hafnium monoboride [Cmcm] by r2SCAN → incompressibility 203 GPa